Computed values

tetragonal rutile tin dioxide(1 0 0), film thickness 7.2 Å by GGA-PBEsol → γ_surf 1.28 J m-2